Calculations on Ga_Si near the Si₃N₄/Al₀.₂₅Ga₀.₇₅N heterointerface on the polar faces (4.0 Å into the amorphous Si3N4 from interface 1, the metal face, (0001), of Al0.25Ga0.75N against Si3N4, at a site bonded to 4 N, Fermi level at the VBM of Al0.25Ga0.75N, against α-Ga and Si) with r2SCAN (remark: one site in one model; not checked against measurements) yield a formation energy (charge -1) of 4.53 eV.
Calculations on Zr(N(CH3)2)3Cp adsorbed on Al-terminated D023-ZrAl3(110) with r²SCAN+rVV10//rev-vdW-DF2 (remark: the same calculation in rev-vdW-DF2 missed its lab check) yield a formation energy (against Zr(N(CH3)2)3Cp(g)) of -1.84 eV and a formation energy (against Zr(s), CH4(g), NH3(g) and H2(g)) of 8.59 eV.
Calculations on Al(Me-amd) adsorbed on Cu(111) (Me-amd: N,N'-dimethylacetamidinate) with r²SCAN+rVV10//rev-vdW-DF2 (remark: the same calculation in rev-vdW-DF2 missed its lab check) yield a formation energy (against Al(s), CH4(g), NH3(g) and H2(g)) of 2.98 eV.
With DD-PBE0, we obtain for self-trapped holes (a peroxide at charge +2) in amorphous Ga-Zn oxide (Ga:Zn = 5:1) (on atoms within a few Å of an O site at the VBM, initial O–Ga bond lengths 1.82, 1.86 and 1.92 Å, EF at the CBM, relative to the pristine film) (remark: a learned potential made the glass; not checked against measurements, and a related check on crystals missed; one site in one model) a formation energy (charge +2) of 6.33 eV.
Calculations on oxygen atom on iridium (111) at a Me-amd precoverage of 2.5 per nm² (1.61 nm² cell, Me-amd: N,N'-dimethylacetamidinate) with rev-vdW-DF2 (remark: this method missed its lab check on clean surfaces) yield a formation energy (against H2O(g) and H2(g)) of 0.40 eV.
Calculations on atomic O on mixed-terminated (Al/Rh) RhAl(110) precovered with 6.9 Al(CH₃) species per nm² (slab area 1.01 × 10⁻¹⁴ cm² per cell) with r²SCAN+rVV10//rev-vdW-DF2 (remark: the same calculation in rev-vdW-DF2 missed its lab check on clean surfaces; an adsorbed state may be short-lived) yield a formation energy (against H2O(g) and H2(g)) of 0.72 eV and a change in adsorption energy from the clean surface (positive if weaker) of 1.31 eV.
Calculations on CH₂C(N)NC on the Al/Ru-terminated (110) surface of RuAl with RPBE//rev-vdW-DF2 (remark: the same calculation in rev-vdW-DF2 missed its lab check) yield a formation energy (against CH4(g), NH3(g) and H2(g)) of 5.79 eV.
Calculations on SiH₂Cl adsorbed on the PF₃-precovered (4.3 nm⁻²), Co/Si-terminated CoSi(100) surface (slab area 1.17 × 10⁻¹⁴ cm² per cell) with optB88-vdW//rev-vdW-DF2 (remark: the same calculation in rev-vdW-DF2 missed its lab check on clean surfaces) yield a formation energy (against SiH4(g), HCl(g) and H2(g)) of -1.73 eV and a change in adsorption energy from the clean surface (positive if weaker) of 0.39 eV.
Calculations on Al(CH₃)Cl adsorbate on Al/Cu-terminated θ-phase CuAl₂(101) with rev-vdW-DF2 (remark: this method missed its lab check) yield a formation energy (against Al(s), CH4(g), HCl(g) and H2(g)) of -1.35 eV.
With rev-vdW-DF2, we obtain for HCO on Mo(321) with 7.2 preadsorbed Cl atoms per nm² (slab area 1.11 × 10⁻¹⁴ cm² per cell) (remark: this method missed its lab check on clean surfaces) a formation energy (against CH4(g), H2O(g) and H2(g)) of 0.78 eV and a change in adsorption energy from the clean surface (positive if weaker) of 0.60 eV.
Calculations on a W vacancy near the interface of amorphous HfO₂ on monolayer WSe₂ (3.2 Å into the monolayer WSe2 from interface 2, at a site bonded to 6 Se, Fermi level at the VBM of monolayer WSe2, against bcc W) with HSE06+D3(BJ) (remark: one site in one model; a hybrid's energy for a metal is a doubtful reference; not checked against measurements) yield a formation energy (charge +1) of 5.97 eV and a formation energy (charge 0) of 5.88 eV.
With r2SCAN, we obtain for O interstitial defect in a low-density amorphous InGaZnO₄ network (5.53 g cm⁻³) (site where it relaxes to a peroxide ion at charge 0, O bonded to In (2.29, 2.29 Å) and its partner O to In (2.12, 2.22, 2.31 Å), EF at the conduction band bottom, against ½O₂) (remark: a learned potential made the glass; not checked against measurements, and a related check on crystals missed; one site in one model; a lower form exists) a formation energy (charge -2) of -0.98 eV.
With HISS, we obtain for interstitial H near the interfaces of the HfO₂/SiO₂ stack on Si(001) (1.4 Å into the amorphous SiO2 from interface 1, the upper (001) face of Si against SiO2, bonded to 2 Si at charge +1, bonded to 1 Si at charge -1, Fermi level at the VBM of Si, against H2 molecules) (remark: one site in one model; its rebonding leaves an atom further out short of a bond; not checked against measurements) a formation energy (charge 0) of 1.10 eV and a formation energy (charge -1) of 2.24 eV.
With rev-vdW-DF2, we obtain for the H adatom on CH₂CHCH₂-precovered, Si-terminated NiSi₂(111) (5.2 CH₂CHCH₂ per nm²) (slab area 1.15 × 10⁻¹⁴ cm² per cell) (remark: this method missed its lab check on clean surfaces; the surface itself rearranges; the layer has a lower arrangement that the search missed; the search may have missed a lower arrangement of the layer) a formation energy (against H2(g)) of -0.61 eV and a change in adsorption energy from the clean surface (positive if weaker) of -0.32 eV.
Calculations on interstitial O near the interface of amorphous Al2O3 on amorphous In3GaZn2O8 (1.5 Å into the amorphous Al2O3 from interface 2, bonded to 2 O at charge +2, bonded to 2 Al + 1 Ga at charge -2, Fermi level at the VBM of amorphous In3GaZn2O8, against O2 molecules) with HISS (remark: one site in one model; not checked against measurements) yield a formation energy (charge 0) of 0.93 eV.
With optB88-vdW//rev-vdW-DF2, we obtain for atomic Rh adsorbed on Rh(111) precovered with 6.0 P per nm² (1.01 nm² cell) (remark: the same calculation in rev-vdW-DF2 missed its lab check on clean surfaces; the surface itself rearranges) a formation energy (against Rh(s)) of 0.19 eV and a change in adsorption energy from the clean surface (positive if weaker) of -1.28 eV.